Simulation summary

DFT (r2SCAN) predicts that hexagonal Al2Ir3Sr (P6/mmm, No. 191) has a size of the Ir NMR quadrupolar coupling C_Q of 393 MHz and a max. NQR freq. (Ir) of 203 MHz.

DFT (r2SCAN) gives hexagonal Ga3Pt2RuSc3 (P-62m, No. 189) an EFG tensor eigenvalue V_zz for Pt of 39.3 ×10²¹ V/m² and an EFG asymmetry parameter η at the Pt site of 0.00.

r²SCAN+rVV10 gives monoclinic C14H10Au2CuN6 (P21/c, No. 14) a size of the Au NMR quadrupolar coupling C_Q of 1234 MHz and a max. NQR freq. (Au) of 617 MHz.

DFT (r2SCAN) gives tetragonal AuPt9Sc2 (P4/mmm, No. 123) a size of the Au NMR quadrupolar coupling C_Q of 44.8 MHz and a max. NQR freq. (Au) of 22.4 MHz.

r²SCAN+SOC predicts that monoclinic Co2Ni2Pt3 (C2/m, No. 12) has an orbital magnetic moment of cobalt with spins along [0.11 0 1] of 0.077 Bohr magnetons, an orbital magnetic moment of nickel with spins along [0.11 0 1] of 0.035 Bohr magnetons, a m_orb(Co) for M ∥ b of 0.061 Bohr magnetons and a m_orb(Ni) for M ∥ b of 0.020 Bohr magnetons.

DFT (r2SCAN) gives orthorhombic CdCsO9P3 (Pnma, No. 62) (300 K) a 90% thermal conductivity accumulation frequency of 198 cm^-1.

r²SCAN+rVV10 predicts that orthorhombic PtRhSr6 (Amm2, No. 38) has an EFG tensor eigenvalue V_zz for Pt of -12.4 ×10²¹ V/m² and an EFG asymmetry parameter η at the Pt site of 0.79.

r²SCAN+SOC predicts that CrRh2Ir (P4/mmm) has a m_L(Cr) with spins along the a direction of 0.018 Bohr magnetons.

r²SCAN+SOC predicts that hexagonal GeMn4N2Zn (P-6m2, No. 187) has a MAE density of 0.36 MJ/m³ and a magnetic anisotropy energy (MAE) of 0.055 meV per magnetic atom.

DFT (r2SCAN) gives the 193Ir Mössbauer spectrum of trigonal H6IrLiNa2 (P-3m1, No. 164) an electric quadrupole splitting at the iridium nucleus of 0.33 mm/s, an EFG tensor eigenvalue V_zz for Ir of 2.13 ×10²¹ V/m² and an EFG asymmetry parameter η at the Ir site of 0.00.

DFT (r2SCAN) gives trigonal AgLi6N6U2 (P-31c, No. 163) an atomisation energy per atom of 4.37 eV per atom and a ρ_calc of 7.03 g/cc.

DFT (r2SCAN) predicts that CaSnIrO6 (P-31c) has an EFG tensor eigenvalue V_zz for Ir of 3.02 ×10²¹ V/m², an EFG asymmetry parameter η at the Ir site of 0.28, a size of the Ir NMR quadrupolar coupling C_Q of 59.6 MHz and a max. NQR freq. (Ir) of 30.2 MHz.

r²SCAN+SOC predicts that tetragonal Cr2Ni9Sn (P4/mmm, No. 123) has a MAE density of -0.38 MJ/m³ and a magnetic anisotropy energy (MAE) of -0.16 meV per magnetic atom.

r²SCAN+rVV10 gives the 197Au Mössbauer spectrum of Ba2PdAuSb2 (P-6m2) an electric quadrupole splitting at the gold nucleus of 3.99 mm/s, an EFG tensor eigenvalue V_zz for Au of 37.6 ×10²¹ V/m² and an EFG asymmetry parameter η at the Au site of 0.00.

DFT (r2SCAN) predicts that monoclinic GaPtSc2 (P21/m, No. 11) has an EFG tensor eigenvalue V_zz for Pt of 22.8 ×10²¹ V/m² and an EFG asymmetry parameter η at the Pt site of 0.63.

DFT (r2SCAN) gives the 197Au Mössbauer spectrum of tetragonal AuPd12Pt3 (P4/mmm, No. 123) an electric quadrupole splitting at the gold nucleus of 0.24 mm/s, an EFG tensor eigenvalue V_zz for Au of 2.28 ×10²¹ V/m² and an EFG asymmetry parameter η at the Au site of 0.00.

hybrid DFT (HSE06) gives N on Sb's site in DyPtSb (F-43m) (remark: 4f levels left out) a (0/−) thermodynamic transition level above the valence band edge of 0.15 eV and a (0/−) thermodynamic transition level below the conduction band edge of 0.62 eV.

r²SCAN+rVV10 predicts that monoclinic Ba3NPt (P21/m, No. 11) has a Ba–N nearest-neighbor distance of 2.48 angstrom and a Ba–Pt nearest-neighbor distance of 3.12 angstrom.

r²SCAN with HSE06's shift gives glassy As5Se23Si16Te56 (remark: a learned potential made the glass; this method missed its lab check) a n (λ = 1550 nm) of 3.313.

DFT (r2SCAN) predicts that Sc6AtO12 (R-3) has a magnetic moment of 0.00 μB/atom.

DFT (r2SCAN) gives tetragonal Ag5CuF8 (I-4, No. 82) a square root of the c-axis mean-square displacement (MSD) of Ag at 298 K of 0.179 angstrom, a r.m.s. amplitude of thermal vibration of Ag transverse to the c-axis at T = 298 K of 0.138 angstrom, a square root of the c-axis mean-square displacement (MSD) of Cu at 298 K of 0.157 angstrom, a r.m.s. amplitude of thermal vibration of Cu transverse to the c-axis at T = 298 K of 0.113 angstrom, a square root of the c-axis mean-square displacement (MSD) of F at 298 K of 0.205 angstrom and a r.m.s. amplitude of thermal vibration of F transverse to the c-axis at T = 298 K of 0.139 angstrom.

DFT (r2SCAN) gives orthorhombic Al2Ge2Y3 (Immm, No. 71) a ρλ along the worst axis of 101 ×10⁻¹⁶ Ω m².

r²SCAN with HSE06 band edges gives the Sc_Mg defect in rutile F2Mg (P42/mnm, No. 136) a ZPL energy for hole capture by the 0 charge state of 7.75 eV.

DFT (r2SCAN) gives melt-quenched amorphous Cu26Ni16Zr58 (remark: a learned potential made the glass; the density missed its lab check) a mean coordination by solid-angle shells of 12.127 and a mean bond length by solid-angle shells of 2.946 Å.

DFT (r2SCAN) gives rhombohedral Au2CaGa2Mg2 (R-3m, No. 166) an EFG tensor eigenvalue V_zz for Au of 18.2 ×10²¹ V/m², an EFG asymmetry parameter η at the Au site of 0.00, a size of the Au NMR quadrupolar coupling C_Q of 241 MHz and a max. NQR freq. (Au) of 120 MHz.

DFT (r2SCAN) predicts that tetragonal Au2MgNb (P4/mmm, No. 123) has an EFG tensor eigenvalue V_zz for Au of -2.25 ×10²¹ V/m².

DFT (r2SCAN) gives tetragonal IrMgSc (I4mm, No. 107) an EFG tensor eigenvalue V_zz for Ir of -3.92 ×10²¹ V/m², an EFG asymmetry parameter η at the Ir site of 0.00, a size of the Ir NMR quadrupolar coupling C_Q of 77.3 MHz and a max. NQR freq. (Ir) of 38.7 MHz.

r²SCAN with HSE06 band edges predicts that the Fe_Zn defect in orthorhombic Ca2O3Zn (Cmc21, No. 36) (remark: further charges may be stable) has a (2+/+) thermodynamic transition level above the valence band edge of 0.71 eV.

DFT (r2SCAN) gives 4H-BaMnO3 (P63/mmc, No. 194) an AFM–PM transition temperature T_N of 182 K, a mean-field transition temperature T_MF of 298 K, a Weiss temperature of -319 K, a bandwidth of spin-wave excitations of 53 meV and a spin-wave velocity v_sw (maximum) of 17 km/s. As measured, BaMnO3 (15R) has a Néel temperature of 230 K (approximate).

hybrid DFT (HSE06) predicts that triclinic RuSe4V (P1, No. 1) has a calculated bandgap energy of 0.22 eV.

DFT (r2SCAN) gives orthorhombic PdPtY2 (Pmc21, No. 26) an EFG tensor eigenvalue V_zz for Pt of -17.5 ×10²¹ V/m² and an EFG asymmetry parameter η at the Pt site of 0.70.

r²SCAN+rVV10 with HSE06 band edges predicts that the Sb_Sn defect in tetragonal F4Sn (I4/mmm, No. 139) (optimal growth conditions for forming the defect) has a ΔH_f (E_F = E_VBM + E_g/2) of -0.37 eV.